Simulation summary

According to rVV10, an isolated sheet of PbSeO<sub>3</sub> (lead selenite) (P2<sub>1</sub>/m, no. 11) (number of layers: 2) has a mean distance to the nearest neighbour of 1.872 Å, a height between the outermost atoms of 7.261 Å and a mean spacing of the layers of 4.219 Å. At the DFT (LDA) level, the Re<sub>2</sub>AlB<sub>2</sub>(110) surface (Cmmm, no. 65) (slab thickness = 5.8 Å) shows a work function of 5.09 eV. At the PET-OMat-S (machine-learned potential) level, NbWSi<sub>4</sub> (C2/m, no. 12) shows a shear modulus (Hill average) of 146.4 GPa, a Young's modulus (Hill average) of 349.5 GPa and a Poisson's ratio (Hill average) of 0.193. At the LAK level, a vanadium dopant on a titanium site in ordered Zr<sub>0.5</sub>Ti<sub>0.5</sub>O<sub>2</sub> (P2<sub>1</sub>, no. 4) (1 out of 4) shows a net spin moment of the cell of 1 μB and a largest spin moment on one atom of 1.023 μB. At the DFT-r2SCAN level, an indium dopant on an yttrium site in beta-yttrium disilicate (1 out of 8) shows a computed widest gap near the Fermi level of 4.960 eV and a computed gap between filled and empty levels of 4.960 eV. According to DFT-PBEsol, a lead dopant on an arsenic site in ordered NaMnAs<sub>0.5</sub>Sb<sub>0.5</sub> (P4mm, no. 99) (1 out of 4) has a lattice constant a of 4.176 Å, a lattice constant c of 7.379 Å, a mean distance from the doped site to its 4 nearest neighbours of 2.745 Å and a change in volume per atom of 2.636 %. According to DFT-PBE, the (101) face of HfO<sub>2</sub> (hafnium oxide) (P4<sub>2</sub>/nmc, no. 137) (slab thickness = 11.7 Å) has an ionization energy of 6.75 eV. At the DFT-PBEsol level, Ti<sub>5</sub>Pd<sub>3</sub>Si<sub>8</sub> (Pm, no. 6) shows a computed gap between filled and empty levels of 0.000 eV. At the PET-OMAD-S (machine-learned potential) level, ScVNO (R3m, no. 160) (remark: without LO-TO splitting) shows a highest zone-center phonon frequency of 649 cm-1. At the GLLB-SC level, Zn<sub>3</sub>S<sub>2</sub>Se (Imm2, no. 44) shows a computed band gap of 3.13 eV. At the MACE-MPA-0 (machine-learned potential) level, the (001) face of FeSb<sub>2</sub> (iron diantimonide) (Pnnm, no. 58) (slab thickness = 6.2 Å) shows a surface energy of 0.94 J/m2. At the DFT-PBE level, the AuInSe<sub>2</sub>(11-20) surface (R3m, no. 160) (slab thickness = 6.5 Å) shows an electron affinity of 4.39 eV. At the DFT-PBE level, the Fe<sub>2</sub>CoNi<sub>3</sub>(100) surface (C2, no. 5) (slab thickness = 6.1 Å) shows a mean distance to the nearest neighbour of 2.449 Å, a distance between the film's outermost nuclei of 4.038 Å and a shortest distance between two atoms of 2.434 Å. According to DFT (LDA), a sheet of TiMoS4 (Cm) (2 layers) has a work function of 6.39 eV. At the DFT-PBEsol level, Au<sub>3</sub>In (I4/mmm, no. 139) shows a lattice constant a of 4.118 Å, a lattice constant c of 8.436 Å, a density of 16.38 g/cm³, a mean distance to the nearest neighbour of 2.912 Å and a shortest distance between two atoms of 2.912 Å. When Ge (Fd-3m) is measured, the bulk modulus is 74.9 GPa (diamond, 0 K). According to DFT-PBEsol, diamond-cubic germanium (Fd-3m, no. 227) has a bulk modulus of 68 GPa. At the DFT-PBEsol level, a boron dopant on a silicon site in ZrSiO<sub>4</sub> (zirconium silicate) (F-43m, no. 216) (1 out of 4) shows a net spin moment of the cell of 1 μB and a largest spin moment on one atom of 0.172 μB. According to PET-MAD-S 1.6 (machine-learned potential), the (100) face of cuprostibite (dicopper antimonide) (slab thickness = 9.9 Å) has a surface energy of 0.93 J/m2. At the DFT-HSE06 level, a lead dopant on an indium site in ordered InP<sub>0.5</sub>As<sub>0.5</sub> (P-4m2, no. 115) (6.25% Pb doping) shows a net spin moment of the cell of 0.999 μB and a largest spin moment on one atom of 0.055 μB. At the DFT-PBEsol level, the (001) surface of γ-SnF2 (P41212) (10.3 Å film) shows an ionization energy of 5.48 eV. At the PBE+D3(BJ) level, a neutral silicon-site vacancy (site 3 of 3) in ordered Si<sub>1.5</sub>Ge<sub>1.5</sub>N<sub>4</sub> (Pm, no. 6) (pure-element reservoirs, 28-atom supercell) (remark: doubtful: it includes the strain energy of another functional's geometry) shows a formation energy of 11.38 eV. According to DFT-r2SCAN, a nitrogen dopant on an oxygen site (4-fold site) in M'-type yttrium tantalate (1 out of 16) (remark: doubtful: it includes the strain energy of another functional's geometry) has a substitution energy of 5.31 eV. At the HSE06@PBE level, the LiBiSeTe(100) surface (Pmn2<sub>1</sub>, no. 31) (slab thickness = 6.7 Å) shows an electron affinity of 4.10 eV. At the DFT-HSE06 level, the (100) surface of Al2GaAs3 (I-4m2) (4.0 Å film) shows an electron affinity of 3.47 eV. According to DFT-PBE, a (11-20)-oriented film of CoPt (~8 Å thick ({110} of the parent cubic lattice), outermost Co replaced by Fe) has a net magnetic moment of 1.33 μB/atom. At the DFT-PBE level, the Al<sub>2</sub>CS(11-20) surface (R-3m, no. 166) (slab thickness = 9.6 Å) shows a surface energy of 1.44 J/m2. According to PET-OMat-S (machine-learned potential), Ag substituting for Co in Co (Fm-3m) (1 in 27) has a substitution energy of 1.36 eV. At the DFT-PBEsol level, HfMoN<sub>2</sub> (P-6m2, no. 187) (remark: without LO-TO splitting) shows a highest zone-center phonon frequency of 542 cm-1. At the DFT (LDA) level, In (indium) (I-43d, no. 220) shows a density of states within about 0.2 eV of the Fermi level of 0.525 states/eV per atom. At the DFT-PBEsol level, a sheet of Sn3SSe5 (remark: doubtful) shows an ionization energy of 5.95 eV. At the DFT-PBE level, the Hg<sub>3</sub>O<sub>2</sub>Cl<sub>2</sub>(001) surface (P2<sub>1</sub>/c, no. 14) (slab thickness = 12.8 Å) (remark: doubtful: the cells may differ in a second way, such as a distortion that only some of them made, so their differences needn't come from the stated change) shows an electron affinity of 6.00 eV. According to BLYP, a neutral strontium-site vacancy in SrGa<sub>2</sub> (strontium digallide) (P6/mmm, no. 191) (supercell size: 24 atoms) has a density of states within about 0.4 eV of the Fermi level of 0.524 states/eV per atom.